{"formula": "Re6 on S-deficient monolayer MoS₂ (freestanding, one S vacancy per 16 top S sites)", "case": "lowest form found, unreacted with the surface", "xc": "r²SCAN+rVV10", "remark": "this method missed its lab check", "energy per atom relative to the bulk metal [eV]": 2.62, "binding energy per atom against free atoms (positive if bound) [eV]": 5.34}